Within harmonic transition-state theory on rev-vdW-DF2, the decomposition of surface-bound SiH(CH₃)₃ to surface-bound Si(CH₃)₃ and hydrogen adatom on Mo(110) (remark: this method missed its lab check on barriers; the path may rise further; it probably has a faster way to split; only an estimate, as no saddle converged) is found to have a log10 of the forward rate constant in s⁻¹ at 200 °C of 9.8, a log10 of the forward rate constant in s⁻¹ at 300 °C of 10.1, a log10 of the forward rate constant in s⁻¹ at 400 °C of 10.2, a log₁₀(k_−1/s⁻¹), reverse step, per site with θ = 1 for each reacting adsorbate, T = 300 °C of -1.6 and a log10 of the reactive sticking coefficient at 300 °C of -2.1.